[rev-vdW-DF2] the reaction CH3* + O* → CH2* + OH* on Mo(111) (remark: not checked against measurements): reaction energy for separately adsorbed reactants and products = 0.54 eV
[r²SCAN+rVV10//rev-vdW-DF2] the reaction SiHSiH* → 2 SiH* on Ru(10-11) (remark: not checked against measurements; an adsorbate has partly split): reaction energy for separately adsorbed reactants and products = -0.04 eV